Calculated properties

At the HSE06 hybrid DFT level, the O interstitial at SiO2/4H-SiC interfaces on the two polar faces (7.2 Å into the 4H-SiC from interface 1, the Si face, (0001), of 4H-SiC against SiO2, bonded to 1 C + 2 Si at charge +2, bonded to 4 Si at charge -2) (remark: one site in one model) shows a net spin moment (charge state 0) of 0.00 μB, a length of the O atom's shortest bond, to C (charge state 0) of 1.385 Å and an intrinsic atomic orbital (IAO) charge of the O atom (charge state 0) of -0.68 e.